Simulation summary

With r2SCAN, we obtain for Si substituting for Ni at the coincidence interface of Pnma NiSi(010) with Ta-terminated WC-type TaN(0001) (most stable site, antisite density one per 1.42 nm², cells matched 5:19 at the surfaces, in-plane twist 7.4°, TaN strains 3.5% and -3%) (remark: an idealized interface, with no sites tried inside the TaN) a smallest Si-Ni interatomic spacing involving the antisite atom of 2.33 angstrom, a nearest-neighbour Si-Si distance of the antisite atom of 2.42 angstrom, a smallest Si-Ta interatomic spacing involving the antisite atom of 2.60 angstrom, an AIM charge of the Si antisite of -0.19 e, a m_Si,antisite (Hirshfeld) of 0.00 μ_B and a Voronoi-partitioned volume per atom for the Si antisite atom of 13.3 Å^3.